Simulation summary

4H-SiC [P63mc], C on Si's site next to Mg on Si's site, 4H polytype, charge -1, spin 1/2, on the quasi-cubic site of Si and the quasi-cubic site of Si, about C1 symmetry, nucleus: C with 3 Si at 1.82 to 1.83 Å and 1 Mg at 2.08 Å, 3.42 Å from the atom with the most spin | DD-PBE0 on HSE06 geometries (remark: rough, as it's sensitive to the k-mesh) | ¹³C Fermi contact term a 4.30 MHz | dipolar ¹³C hyperfine coupling constant T (A∥ = a_iso + 2T) 3.05 MHz